Computed values

Q: What does r2SCAN give for the (10-10) surface of Sc6PtTe2 [P-62m] (6.7 Å film)?
A: The density of states within about 0.2 eV of the Fermi energy is 1.189 states/eV per atom.

Q: What does PBEsol give for Sn at the In position (Sn$_\text{In}$) (next to 2 Ca, 8 In and 2 Rh) in CaRhIn$_{4}$ [Pmma] (1/16 substitution) (remark: doubtful)?
A: The substitution energy is 0.0 eV.

Task: estimate the r2SCAN result for Pt at the Fe position (Pt$_\text{Fe}$) (next to 4 Al and 4 Fe) in D03 triiron aluminide (dopant: Pt, 4.17%).
Answer: a-axis length 5.806 Å, avg. dopant–NN distance (8 neighbors) 2.560 Å and change in average atomic volume 1.226 %

Task: estimate the PBEsol result for Au at the Ag position (Au$_\text{Ag}$) in AgCu$_{6}$ [I4/mmm] (1/5 substitution).
Answer: density of states within about 0.4 eV of the Fermi energy 0.293 states/eV per atom

Task: estimate the LDA result for a neutral Cl-site vacancy (V$_\text{Cl}$) in a sheet of CaPb$_{2}$O$_{2}$Cl$_{2}$ (cell size N$_{atoms}$ = 35) (remark: doubtful).
Answer: work function 3.9 eV

Task: estimate the r2SCAN result for ScFe$_{2}$CP [Cmcm].
Answer: density of states within about 0.4 eV of the Fermi energy 0.529 states/eV per atom

Task: estimate the BEEF-vdW result for a neutral Zn vacancy (5-fold site) in Sr2Zn3Ga4Si [P-4m2] (30-atom cell, from the pure elements).
Answer: E$_{f}$ 0.9 eV

Task: estimate the PBEsol result for the (1 1 0) facet of Fe$_{2}$Ir$_{5}$Ni$_{2}$ [C2/m] (film 10.6 angstroms in thickness) (remark: not the ground state).
Answer: work function 5.1 eV

Q: What does BEEF-vdW give for the (1 0 0) facet of UCoP$_{2}$ [P4/nmm] (film 3.7 angstroms in thickness) (remark: doubtful)?
A: The work function is 4.5 eV.

Q: What does HSE06 give for a neutral Sc-site vacancy (V$_\text{Sc}$) (site 1 of 3) in Y$_{2}$Sc$_{3}$InN$_{6}$ [Pm] (cell size N$_{atoms}$ = 24) (remark: doubtful: the k-mesh, or the interpolation on it, may be too coarse)?
A: The calculated largest eigenvalue gap in the neighborhood of the Fermi level is 1.043 eV, the net μ$_{spin}$ per cell is 3 μB and the maximum spin magnetic moment on a single atom is 0.694 μB.

Task: estimate the r2SCAN result for the (1 0 0) facet of lanthanum disulfide [Pnma] (film 4.0 angstroms in thickness).
Answer: ionization potential 6.3 eV

Q: What does optB88-vdW give for a gold substitutional on platinum in orthorhombic Zr2Pt2AlBi [Fdd2] (on 1 of 8 sublattice sites) (remark: doubtful: it includes the strain energy of another functional's geometry)?
A: The substitution energy is 2.0 eV.

Task: estimate the HSEsol result for the (1 1 0) facet of MgInBi [F$\bar{4}$3m] (film 5.0 angstroms in thickness) (remark: doubtful: it includes the strain energy of another functional's geometry).
Answer: surface energy γ 0.5 J/m^2

Q: What does SevenNet-l3i5 (machine-learned potential) give for Hf substituting for Sc in ScTi3 [P63/mmc] (1 in 6)?
A: The substitution energy is -0.3 eV.

Task: estimate the PBEsol result for Ba$_{2}$ScBiO$_{6}$ [R$\bar{3}$] (remark: doubtful).
Answer: directionally averaged hole effective mass (harmonic mean) 2.319 mₑ

Q: What does PET-OMat-S (machine-learned potential) give for Ni$_{3}$AgAl$_{2}$ [P4/mmm]?
A: The single-crystal elastic constant C44 is 91.25 GPa, the polycrystalline Poisson's ratio ν (Hill average) is 0.341, the longitudinal sound speed in the polycrystalline material is 5.361 km s⁻¹, the v$_{t}$ (polycrystal) is 2.633 km s⁻¹ and the Debye temperature derived from elastic moduli is 377.1 K.

Task: estimate the LDA result for Co3Al2Si [P4/mmm].
Answer: net magnetization 0.2 μB/atom

Task: estimate the TASK result for Sr at the Lu position (Sr$_\text{Lu}$) in scheelite lutetium orthovanadate (1/4 substitution).
Answer: net μ$_{spin}$ per cell 1 μB and maximum spin magnetic moment on a single atom 0.161 μB

Q: What does MACE-MPA-0 (machine-learned potential) give for Sc$_{2}$Pd$_{8}$Zn$_{2}$InGa$_{3}$ [Immm] (remark: doubtful: it relaxed to a cell whose proportions differ from the given one's by over 8%)?
A: The E$_{form}$ is -0.7 eV/atom.

Q: What does r2SCAN+SOC give for an atomically thin sheet of Fe$_{2}$Te [P$\bar{3}$m1] (1L nanosheet)?
A: The density of states within about 0.2 eV of the Fermi energy is 0.593 states/eV per atom, the maximum spin magnetic moment on a single atom is 2.745 μB and the magnitude of the largest atomic orbital magnetic moment is 0.064 μB.

Task: estimate the PBEsol result for a neutral Co-site vacancy (V$_\text{Co}$) (next to 8 Co, 1 Nb, 1 Ta and 2 Ti) in TiTaNbCo$_{9}$ [Amm2] (24-atom host supercell, chemical potentials taken from the elemental phases) (remark: doubtful: the cells may differ in a second way, such as a distortion that only some of them made, so their differences needn't come from the stated change).
Answer: E$_{f}$ 2.2 eV

Q: What does PBEsol give for a neutral N interstitial (N$_\text{i}$) in Pt$_{2}$Pd$_{9}$Cu [P4/mmm] (48-atom host supercell, chemical potentials taken from the elemental phases)?
A: The E$_{f}$ is 1.6 eV.

Q: What does MS0 give for a neutral Fe-site vacancy (V$_\text{Fe}$) (site 3 of 3) in Fe$_{7}$Ir [I4/mmm] (cell size N$_{atoms}$ = 32)?
A: The density of states within about 0.4 eV of the Fermi energy is 0.816 states/eV per atom, the spin polarization ratio near the Fermi energy is -5.55 %, the net μ$_{spin}$ per cell is 74.52 μB and the maximum spin magnetic moment on a single atom is 2.872 μB.

Q: What does r2SCAN give for Fe at the Co position (Fe$_\text{Co}$) in SrCo$_{2}$Ga$_{3}$ [Cmcm] (1/8 substitution) (remark: doubtful: the cells may be in different spin or electronic states, so their differences needn't come from the stated change)?
A: The substitution energy is -0.6 eV.